## amorphous Si2N2O surface model with NH2, OH and NH groups at respective areal densities of 1.7, 3.4 and 3.4 nm⁻², SiCl4 adsorbed, lateral cell area: 1.18 nm²
rev-vdW-DF2//r2SCAN+rVV10 results
remark: not checked against measurements; one patch of a glass that a learned potential made; the slab has a lower form
molecular adsorption energy (negative if bound): -0.38 eV

## RuAl (110) surface, bare before adsorption, with 23.9 × 10¹⁴ F atoms/cm² adsorbed, lateral cell area of 1.00 nm²
RPBE//r2SCAN+rVV10 results
remark: a rebuilt layer, which a real surface needn't reach; r2SCAN+rVV10 missed its lab check on level shifts; r2SCAN+rVV10's magnetism here may be an artefact
work function: 6.14 eV
change in work function from the unmodified surface: 1.56 eV

## elementary step SiCl3N(C(CH3)(NCH3))(CH3)* → SiCl3* + Me-amd* on NiSi(111) with mixed Ni/Si termination, Me-amd: N,N'-dimethylacetamidinate
harmonic transition-state theory on rev-vdW-DF2 results
remark: this method missed its lab check on barriers; a lower, chelated state may have been missed; only an estimate, as no saddle converged
log10 of the forward rate constant in s⁻¹ (200 °C): 6.3
log10 of the forward rate constant in s⁻¹ (300 °C): 7.6
log10 of the forward rate constant in s⁻¹ (400 °C): 8.5

## Ru substituting for one Sc atom in the outermost atomic layer of Sc-terminated ScSi(010), axes c < a < b
rev-vdW-DF2 results
remark: this method missed its lab check on pure metals
substitution energy (Ru taken from solid Ru, Sc returned to solid Sc): 1.36 eV

## an isolated pair of neutral Xe and Pb atoms, lowest electronic state found, the interaction energy over the bare nuclei's repulsion
scalar-relativistic r2SCAN results
remark: not checked against measurements
screening function (0.9 Å apart): 0.00867
screening function (1 Å apart): 0.00616
screening function (1.1 Å apart): 0.00441

## Nb3Be2 in P4/mbm, relaxed using the r2SCAN functional
r2SCAN + Boltzmann transport with a constant mean free path results
remark: this method missed its lab check
ordinary weak-field Hall coefficient at 295 K (negative if electron-like) (field along a): 1.47 ×10⁻¹⁰ m³/C
ordinary weak-field Hall coefficient at 295 K (negative if electron-like) (field along c): 3.62 ×10⁻¹⁰ m³/C
ordinary weak-field Hall coefficient at 295 K (negative if electron-like) (averaged over directions): 2.19 ×10⁻¹⁰ m³/C

## electron-impact fragmentation of HfI4 gas into the cation HfI3⁺ and the atomic anion I⁻
PBE0-D3(BJ)//ωB97X-D3(BJ) results
remark: not checked against measurements
thermochemical threshold energy at 0 K: 8.02 eV

## α-cristobalite SiO2(101) with 4.9 F per nm², after adsorbing 2.5 HF per nm², 1.63 nm² cell
HSE06//r2SCAN+rVV10 results
remark: a rebuilt layer, which a real surface needn't reach
shift of the vacuum level from the unmodified surface (against the potential deep in the slab): 0.12 eV